| Compound | Case | Method | Remark | Result |
|---|---|---|---|---|
| thermal ALD of Al3Sc on Al/Sc-terminated Al3Sc(111) from ScCp2Cl, then AlI3, then H2 | doses: 10 Pa for 2 s then 100 Pa for 10 s then 100 Pa for 10 s, with 5 s purges | a mean-field microkinetic model on rev-vdW-DF2 (worse than guessing on published processes) | this model missed its lab check; the model has no sink for the precursor's carbon, so any that stays limits growth; no growth of Al3Sc, with solid ScI3 favoured; that may be false, as this functional puts deposition too far uphill | net growth per cycle (GPC) of Al at 100 °C 0.00 atoms/nm²; net growth per cycle (GPC) of Sc at 100 °C 0.00 atoms/nm² |
| CoAl thermal ALD with alternating CoCl₂ and AlH(CH₃)₂ pulses, CoCl₂ first, on CoAl(110) with mixed Al–Co termination | doses: 10 Pa for 2 s then 100 Pa for 10 s, with 5 s purges | a mean-field microkinetic model on r²SCAN+rVV10//rev-vdW-DF2 (worse than guessing on published processes) | this model missed its lab check; growth from the precursor alone may be false; the slab's lower magnetic state isn't used; the cycles deposit an excess of the co-reactant's metal, off the film's composition, with solid C favoured; the co-reactant alone keeps depositing its own metal | net growth per cycle (GPC) of Al at 300 °C 78 atoms/nm²; net growth per cycle (GPC) of Co at 300 °C 0.94 atoms/nm²; net growth per cycle (GPC) of Al at 400 °C 4200 atoms/nm²; net growth per cycle (GPC) of Co at 400 °C 1.2 atoms/nm² |
| thermal ALD of Al3Ti on Al-terminated Al3Ti(110) from Ti(CH3)2Cp2, then Al(CH3)3 | doses: 10 Pa for 2 s then 100 Pa for 10 s, with 5 s purges | a mean-field microkinetic model on rev-vdW-DF2 (worse than guessing on published processes) | this model missed its lab check; the model has no sink for the precursor's carbon, so any that stays limits growth; saturation is unsure, as dense layers rebuild the surface; no growth of Al3Ti, with solid C favoured; that may be false, as this functional puts deposition too far uphill; not yet steady | net growth per cycle (GPC) of Al at 300 °C 0.0072 atoms/nm²; net growth per cycle (GPC) of Ti at 300 °C 0.00 atoms/nm² |
| thermal ALD of RuAl on Al-terminated RuAl(100) from RuF5, then AlH3(N(CH3)3) | doses: 10 Pa for 2 s then 100 Pa for 10 s, with 5 s purges | a mean-field microkinetic model on optB88-vdW//rev-vdW-DF2 (worse than guessing on published processes) | this model missed its lab check; some by-products' volatility is assumed; saturation is unsure, as dense layers rebuild the surface; the cycles deposit an excess of the co-reactant's metal, off the film's composition; the amount may depend on the film's assumed reach; the co-reactant alone keeps depositing its own metal; the outcome rests on a by-product's vapour pressure, which is very unsure; the cycles swing, perhaps falsely, and their mean is taken | net growth per cycle (GPC) of Al at 400 °C 2600 atoms/nm²; net growth per cycle (GPC) of Ru at 400 °C 0.61 atoms/nm² |
| thermal ALD of CuAl2 on Al-terminated θ-CuAl2(001) from Cu(hfac)2, then Al(C2H5)3 | doses: 10 Pa for 2 s then 100 Pa for 10 s, with 5 s purges, hfac: hexafluoroacetylacetonate | a mean-field microkinetic model on rev-vdW-DF2 (worse than guessing on published processes) | this model missed its lab check; the precursor already loosens a ligand as it lands; the model has no sink for the precursor's carbon, so any that stays limits growth; saturation is unsure, as dense layers rebuild the surface; no growth of CuAl2, with solid C favoured; that may be false, as this functional puts deposition too far uphill; the co-reactant alone keeps depositing its own metal | net growth per cycle (GPC) of Al at 300 °C 0.00 atoms/nm²; net growth per cycle (GPC) of Cu at 300 °C 0.00 atoms/nm²; net growth per cycle (GPC) of Al at 400 °C 0.00 atoms/nm²; net growth per cycle (GPC) of Cu at 400 °C 0.00 atoms/nm² |
| thermal ALD of Al3Ta on Al-terminated Al3Ta(110) from TaBr5, then Al(CH3)3, then H2 | doses: 10 Pa for 2 s then 100 Pa for 10 s then 100 Pa for 10 s, with 5 s purges | a mean-field microkinetic model on r²SCAN+rVV10//rev-vdW-DF2 (worse than guessing on published processes) | this model missed its lab check; saturation is unsure, as dense layers rebuild the surface; no growth of Al3Ta, with solid TaC favoured; that may be false, as this functional puts deposition too far uphill | net growth per cycle (GPC) of Al at 200 °C 0.00 atoms/nm²; net growth per cycle (GPC) of Ta at 200 °C 0.00 atoms/nm² |
| thermal ALD of TiAl on Al-terminated γ-TiAl(110) from Ti(N(CH3)2)3Cp, then Al(C2H5)3 | doses: 10 Pa for 2 s then 100 Pa for 10 s, with 5 s purges | a mean-field microkinetic model on optB88-vdW//rev-vdW-DF2 (worse than guessing on published processes) | this model missed its lab check; the model has no sink for the precursor's carbon, so any that stays limits growth; no growth of TiAl, with solid Al4C3 favoured; that may be false, as this functional puts deposition too far uphill; the co-reactant alone keeps depositing its own metal | net growth per cycle (GPC) of Al at 400 °C 0.45 atoms/nm²; net growth per cycle (GPC) of Ti at 400 °C 0.00 atoms/nm² |
| thermal atomic layer deposition of NiAl on the Al/Ni-terminated NiAl(110) surface using nickel acetylacetonate (Ni(acac)2) followed by Al(CH₃)₃ and then H₂ | doses: 10 Pa for 2 s then 100 Pa for 10 s then 100 Pa for 10 s, with 5 s purges, acac: acetylacetonate | a mean-field microkinetic model on r²SCAN+rVV10//rev-vdW-DF2 (worse than guessing on published processes) | this model missed its lab check; the model has no sink for the precursor's carbon, so any that stays limits growth; saturation is unsure, as dense layers rebuild the surface; the cycles deposit an excess of the co-reactant's metal, with solid Al2O3 favoured | net growth per cycle (GPC) of Al at 400 °C 1.6 atoms/nm²; net growth per cycle (GPC) of Ni at 400 °C 0.13 atoms/nm² |
| thermally activated (plasma-free) ALD of IrAl on IrAl(110) exposing both Al and Ir, exposures in the order IrCl(CO)₃, AlCl₃, H₂ | doses: 10 Pa for 2 s then 100 Pa for 10 s then 100 Pa for 10 s, with 5 s purges | a mean-field microkinetic model on rev-vdW-DF2 (worse than guessing on published processes) | this model missed its lab check; growth from the precursor alone may be false; the model has no sink for the precursor's carbon, so any that stays limits growth; saturation is unsure, as dense layers rebuild the surface; self-limited growth, off the film's composition | net growth per cycle (GPC) of Al at 100 °C 0.00 atoms/nm²; net growth per cycle (GPC) of Ir at 100 °C 0.97 atoms/nm²; net growth per cycle (GPC) of Al at 200 °C 0.00 atoms/nm²; net growth per cycle (GPC) of Ir at 200 °C 9.8 atoms/nm² |
| thermal atomic layer deposition of RhAl on the Al/Rh-terminated RhAl(110) surface using rhodium acetylacetonate (Rh(acac)3) followed by Al(CH₃)₂Cl and then H₂ | doses: 10 Pa for 2 s then 100 Pa for 10 s then 100 Pa for 10 s, with 5 s purges, acac: acetylacetonate | a mean-field microkinetic model on optB88-vdW//rev-vdW-DF2 (worse than guessing on published processes) | this model missed its lab check; the model has no sink for the precursor's carbon, so any that stays limits growth; no growth of RhAl, with solid Al2O3 favoured; that may be false, as this functional puts deposition too far uphill; not yet steady | net growth per cycle (GPC) of Al at 200 °C 0.14 atoms/nm²; net growth per cycle (GPC) of Rh at 200 °C 0.00 atoms/nm²; net growth per cycle (GPC) of Al at 300 °C 0.092 atoms/nm²; net growth per cycle (GPC) of Rh at 300 °C 0.0089 atoms/nm² |